At the HSE06 level, Rb2BeO2 (space group I4/mmm) shows a theoretical smallest direct gap of 4.103 eV.
According to DD-PBE0, InZnAsSe (space group R3m) has a theoretical smallest direct gap of 0.730 eV.